Calculated properties

ordered Sn₀.₂₅Ge₀.₇₅O₂ (C2/m), ε_biax = -0.5% in the (001) plane | DFT (PBE) | strain energy: 0.603 meV atom⁻¹ | mean in-plane stress σ∥ (positive = tensile): -1.618 GPa
ordered Ga₀.₇₅Al₀.₂₅N (Cm), +1.2% [001] uniaxial strain | GFN1-xTB (tight binding) | strain energy: 0.824 meV atom⁻¹ | stress along the uniaxial loading direction (positive for tension): 1.728 GPa
CsAuCuCl3 (Ama2), +1.6% uniaxial strain along [100], other dimensions held | PET-MAD-S 1.6 (machine-learned potential) | strain energy: 0.722 meV atom⁻¹ | stress along the uniaxial loading direction (positive for tension): 0.484 GPa
Na₂PtO₂ (Immm), ε_biax = +2.4% in the (001) plane | PET-OMAD-S (machine-learned potential) | strain energy: 8.612 meV atom⁻¹ | mean in-plane stress σ∥ (positive = tensile): 4.146 GPa
In₃Ga₂AlSb₆ (Cm), ε_biax = -1.5% in the (001) plane | DFT (PBEsol) | strain energy: 4.602 meV atom⁻¹ | mean in-plane stress σ∥ (positive = tensile): -1.563 GPa
ordered Sn₀.₂Si₀.₈C (P3m1), ε_biax = -1.2% in the (0001) plane | PET-OMat-S (machine-learned potential) | strain energy: 4.996 meV atom⁻¹ | mean in-plane stress σ∥ (positive = tensile): -5.817 GPa
MoSeTe, sheet, +3% biaxial strain in its plane | DFT (PBEsol) | strain energy: 21.64 meV atom⁻¹ | average in-plane stress σ2D (+ tensile, − compressive): 3.360 N/m
α-Ti (P6₃/mmc), shear strain of +5.4% between the [0001] and [1-100] directions | PET-MAD-S 1.6 (machine-learned potential) | strain energy: 3.863 meV atom⁻¹ | tangential stress: 1.329 GPa
Cs₂O₆IBr (Cm), ε_biax = -3% in the (001) plane | DFT (PBEsol) | strain energy: 4.500 meV atom⁻¹ | mean in-plane stress σ∥ (positive = tensile): -1.152 GPa
In3AlO6 (R3), +3% shear strain between [11-20] and [0001] | SevenNet-0 (machine-learned potential) | strain energy: 2.024 meV atom⁻¹ | tangential stress: 1.795 GPa
Co₄AlSiO₈ (F-43m), -2.4% [111] uniaxial strain | PET-OMat-S (machine-learned potential) | strain energy: 3.809 meV atom⁻¹ | stress along the uniaxial loading direction (positive for tension): -4.973 GPa
AlN, -2.25% [11-20] uniaxial strain | DFT (PBE) | strain energy: 5.667 meV atom⁻¹ | stress along the uniaxial loading direction (positive for tension): -7.599 GPa